- the first transition state in the aqueous cleavage of the In-As bond of InCl2(H2O)-AsH2 (a cluster model of InAs) by acid hydrolysis with H3O⁺, 3 further explicit waters, etchant at 1 mol/L, hydrolysis; at this point: 2 H transfers: ωB97M-V/SMD//B3LYP-D4 Wiberg bond order (WBO) of the indium–arsenic bond to the leaving group 0.79, net atomic charge of the indium centre from intrinsic atomic orbitals 1.13 e, leaving-arsenic IAO charge 0.12 e